Simulation summary

Ru1 Si1 (space group #221), W-for-Ru substitution; PBEsol (remark: not checked against measurements); ΔEf relative to the most stable W site (Ru-rich limit set by E_f = 0 for a native defect) 0.00 eV; ΔEf relative to the most stable W site (Si-rich limit set by E_f = 0 for a native defect) 0.00 eV; relative formation energy of W (most stable site = 0) at chemical potentials midway between the two limits 0.00 eV